trigonal Cd2HgZn3S6 (P3m1) by PET-MAD-S 1.6+D3(BJ) (machine-learned potential) → bulk modulus 67 GPa
tetragonal CoAg2Cu (P4/mmm) by SCAN → net magnetization 0.50 μ_B/atom
orthorhombic IrGe2 (Pnnm) by PBEsol → atomic volume 16.9 A^3/atom
rhombohedral ordered Ga0.5Al0.5N (R-3m) by HSE06 → atomic volume 8.8 A^3/atom
MgZnK2F6 (Fm-3m) by PET-MAD-S 1.6 (machine-learned potential) → heat of formation -3.23 eV atom⁻¹
orthorhombic Ba4TeSeH4 (Cmmm) by SCAN+rVV10 → heat of formation -1.25 eV atom⁻¹
tetragonal RbNaZn2P2 (P4mm) by r2SCAN (remark: doubtful) → harmonic average of the effective mass of holes over crystal directions 0.497 m_0
monoclinic Ag3NbS2TeSe (Cm) by r2SCAN → ⟨ε∞⟩ 5.428, isotropically averaged refractive index n(λ → ∞) 2.330